Computed values

compound & symmetry & case & method & remark & energy of formation [eV per atom] \\
\hline
YGaAl2O6 & R32 & R3 order with 75% unlike pairs & PBEsol & doubtful: it includes the strain energy of another functional's geometry & -2.83 \\
LiBiTi2O6 & R3 & - & r2SCAN & doubtful: it includes the strain energy of another functional's geometry & -2.67 \\
CrNiTe2 & P-3m1 & - & PBEsol & - & -0.10 \\
SnMoS2Se2 & P3m1 & - & PET-OMAD-S (machine-learned potential) & doubtful: it includes the strain energy of another functional's geometry & -0.39 \\
Ba2BiTaO6 & Fm-3m & - & LDA & - & -2.87 \\
BaTi2Sb2S & P4/mmm & - & PBE & doubtful: it includes the strain energy of another functional's geometry & -0.98 \\
Cs2ScTa2O8 & P4/mmm & - & PBE & - & -2.33 \\
NaRhGe3 & I4mm & - & PBEsol & - & -0.23 \\
Sr2CaWO6 & Pmmn & - & PBEsol & - & -2.84 \\
MgCd2S2Se & P3m1 & - & SevenNet-l3i5 (machine-learned potential) & - & -0.87 \\
PbHfO2S & P4/mmm & - & PBEsol & - & -2.13 \\
PtNi3Cu2Al4 & P3m1 & - & SCAN & doubtful: it includes the strain energy of another functional's geometry & -0.55 \\
Mn6PbGeC2 & P4/mmm & - & r2SCAN & doubtful: it includes the strain energy of another functional's geometry & 0.08 \\
La2MoSbTe2 & P-4m2 & - & PBE & - & -0.61 \\
Sr2SnTiO6 & Pmm2 & - & PBE & doubtful: it includes the strain energy of another functional's geometry & -2.67 \\
Zr4Al2CN & P312 & - & PBEsol & - & -0.99 \\